Simulation summary

formula & space group & system & method & remark & result \\
\hline
zircon-type HfSiO$_4$ & - & Hf vacancy, charge +2, spin 1, about C2 symmetry, nucleus: Si with 4 O at 1.57 to 1.72 Å, 3.37 Å from the atom with the most spin, mean of 2 alike & r2SCAN on HSE06 geometries & the state is in doubt & Voronoi spin population of the atom 0.000 electrons \\
β-Si$_3$N$_4$ & - & Y-for-Si substitution, charge 0, spin 1/2, about Cs symmetry, nucleus: Si with 4 N at 1.65 to 1.78 Å, 3.72 Å from the atom with the most spin, mean of 2 alike & PBEsol on HSE06 geometries & - & Voronoi spin population of the atom 0.001 electrons \\
4H-SiC & P6$_3$mc & Ni-for-Si substitution, 4H polytype, charge -2, spin 1, on the hexagonal site of Si, about C3v symmetry, nucleus: Si with 4 C at 1.81 to 1.91 Å, 3.05 Å from the atom with the most spin, mean of 3 alike & r2SCAN on HSE06 geometries & - & Voronoi spin population of the atom 0.008 electrons \\
c-Si & - & complex of substitutional N and substitutional Zn, charge 0, spin 1/2, about Cs symmetry, nucleus: Si with 4 Si at 2.36 to 2.38 Å, 2.36 Å from the atom with the most spin, mean of 2 alike & DD-PBE0 on HSE06 geometries & - & Voronoi spin population of the atom 0.042 electrons \\
alpha-quartz SiO$_2$ & - & complex of a F-for-O substitution and a F-for-O substitution, charge +1, spin 1/2, about C1 symmetry, nucleus: Si with 2 O at 1.58 Å and 2 F at 1.59 to 1.86 Å, 2.84 Å from the atom with the most spin & r2SCAN on HSE06 geometries & this charge is never the stable one & Voronoi spin population of the atom 0.205 electrons \\
cubic Y2O3 & Ia-3 & vacancy of O, charge +1, spin 1/2, about C1 symmetry, nucleus: Y with 5 O at 2.21 to 2.31 Å, with the most spin & PBEsol on HSE06 geometries & - & Voronoi spin population of the atom 0.208 electrons \\
monoclinic HfO2 & P21/c & Sn on Hf's site next to a vacancy of O, charge +1, spin 1/2, on the O site with 3 Hf at a mean 2.08 Å, about C1 symmetry, nucleus: Sn with 6 O at 2.07 to 2.33 Å, part of the defect and with the most spin & r2SCAN on HSE06 geometries & this charge is never the stable one & Voronoi spin population of the atom 0.397 electrons \\
β-Ga$_2$O$_3$ & C2/m & complex of a C-for-O substitution and a H interstitial, charge 0, spin 1/2, on the O site with 3 Ga at a mean 1.91 Å, about Cs symmetry, nucleus: Ga with 4 O at 1.83 to 1.87 Å, 3.51 Å from the atom with the most spin, mean of 2 alike & DD-PBE0 on HSE06 geometries & this charge is never the stable one & Voronoi spin population of the atom -0.001 electrons \\
ZrSiO$_4$ & I4$_1$/amd & Si vacancy, charge -3, spin 1/2, about Cs symmetry, nucleus: Zr with 8 O at 1.91 to 2.37 Å, 4.52 Å from the atom with the most spin & PBEsol on HSE06 geometries & this charge is never the stable one & Voronoi spin population of the atom 0.003 electrons \\
Si2N2O & Cmc21 & N on O's site next to a vacancy of O, charge +2, spin 1/2, about Cs symmetry, nucleus: Si with 1 O at 1.61 Å and 3 N at 1.70 to 1.75 Å, 4.18 Å from the atom with the most spin, mean of 2 alike & DD-PBE0 on HSE06 geometries & - & Voronoi spin population of the atom 0.003 electrons \\
rutile (TiO$_2$) & - & Cu-for-Ti substitution, charge -1, spin 1, about D2h symmetry, nucleus: Ti with 6 O at 1.92 to 2.04 Å, 3.52 Å from the atom with the most spin, mean of 4 alike & DD-PBE0 on HSE06 geometries & - & Voronoi spin population of the atom 0.003 electrons \\
zinc blende GaP & - & P vacancy, charge -2, spin 1/2, about C2 symmetry, nucleus: P with 4 Ga at 2.34 to 2.39 Å, 4.49 Å from the atom with the most spin, mean of 2 alike & PBEsol on HSE06 geometries & this charge is never the stable one & Voronoi spin population of the atom 0.025 electrons \\
c-In$_2$O$_3$ & - & complex of the In vacancy and the O vacancy, charge 0, spin 1/2, on the In site with 6 O at a mean 2.19 Å, about C1 symmetry, nucleus: In with 6 O at 2.13 to 2.25 Å, 2.25 Å from the atom with the most spin & PBEsol on HSE06 geometries & this charge is never the stable one & Voronoi spin population of the atom -0.006 electrons \\
zinc-blende SiGe & F-43m & N on Si's site, an ordered alloy, charge 0, spin 1/2, about Td symmetry, nucleus: Ge with 4 Si at 2.40 to 2.43 Å, 4.1 Å from the atom with the most spin, mean of 12 alike & r2SCAN on HSE06 geometries & - & Voronoi spin population of the atom 0.011 electrons \\
InGaZnO$_4$ (indium gallium zinc oxide) & P2/m & Cr-for-Ga substitution, Ga and Zn ordered in rows, charge +2, spin 1/2, about Cs symmetry, nucleus: In with 6 O at 2.13 to 2.27 Å, 3.61 Å from the atom with the most spin, mean of 2 alike & HSE06 & - & Voronoi spin population of the atom 0.003 electrons; integrated s spin density inside the atomic PAW sphere 0.001 electrons; N$_p$↑ − N$_p$↓ in the atom's PAW sphere 0.002 electrons; d-projected spin magnetization within the atom's PAW sphere 0.001 electrons \\
α-Al$_2$O$_3$ & R$\bar{3}$c & Fe-for-Al substitution, charge +1, spin 1, about C1 symmetry, nucleus: Fe with 6 O at 1.84 to 1.92 Å, part of the defect and with the most spin & DD-PBE0 on HSE06 geometries & - & Voronoi spin population of the atom 2.076 electrons \\